When Ge on Ga's site next to Mn on Ga's site in wurtzite GaN (P63mc) (charge 0, spin 5/2, about C1 symmetry, nucleus: Ga with 4 N at 1.91 to 1.96 Å, 3.18 Å from the atom with the most spin, the higher in isotropic coupling's size of 2 such) is calculated with PBEsol on HSE06 geometries, the ⁶⁹Ga quadrupole coupling constant is -8.65 MHz and the Voronoi spin population of the atom is 0.011 electrons.
We ran DD-PBE0 on HSE06 geometries on an Al–Ca defect pair (Al_{Ga}–Ca_{Ga}) in β-gallium oxide (charge +1, spin 1, on the Ga site with 6 O at a mean 2.00 Å and the Ga site with 6 O at a mean 2.00 Å, about C1 symmetry, nucleus: Ga with 4 O at 1.80 to 1.90 Å, 1.9 Å from the atom with the most spin) and found that its ⁶⁹Ga quadrupole coupling constant is 35.8 MHz and its Voronoi spin population of the atom is -0.005 electrons.